Computed values

formula, space group, system, method, remark, result, measured
LiHg2BSe4, I-4, "+3% biaxial strain in the (001) plane, other dimensions held", r2SCAN+D3(BJ)-ATM, doubtful, "average electronic part of the relative permittivity 8.915; n_avg (long-wavelength limit, mean over directions) 2.986", -
ZnSiS3, R-3, -, r2SCAN+D3(BJ)-ATM, -, "average electronic part of the relative permittivity 6.607; n_avg (long-wavelength limit, mean over directions) 2.570; signed birefringence (nε − nω) -0.430", -
CuGa3P2S2, P-4m2, -, SG4, doubtful, "average electronic part of the relative permittivity 9.916; n_avg (long-wavelength limit, mean over directions) 3.149", -
HfGeO4, I41/a, -, r2SCAN+D3(BJ)-ATM, -, "average electronic part of the relative permittivity 4.334; n_avg (long-wavelength limit, mean over directions) 2.082; signed birefringence (nε − nω) -0.058", -
magnesium cadmium oxide (Mg2CdO3), P-3m1, -, PBEsol, -, "average electronic part of the relative permittivity 4.218; n_avg (long-wavelength limit, mean over directions) 2.054; signed birefringence (nε − nω) 0.020", -
Zn2BeSSe2, Imm2, -, PBEsol, -, "average electronic part of the relative permittivity 6.592; n_avg (long-wavelength limit, mean over directions) 2.567", -
Zn2SrCs2SeS3, Cm, -, r²SCAN, -, "average electronic part of the relative permittivity 4.229; n_avg (long-wavelength limit, mean over directions) 2.057", -
zinc-blende ZnSe, -, -, r2SCAN+D3(BJ), -, "average electronic part of the relative permittivity 6.389; n_avg (long-wavelength limit, mean over directions) 2.528; signed birefringence (nε − nω) 0.000", "electronic permittivity = 5.7, refractive index = 2.66 (wavelength given as 500-600 nm)"